Computed values

Q: What does r²SCAN+D3(BJ)-ATM give for Y2Ga2AlInN6 (space group P1) (ordering with P1 symmetry, 50% of pairs unlike)?
A: The energy relative to the P1 order with 71% unlike pairs is -4.463 meV/atom.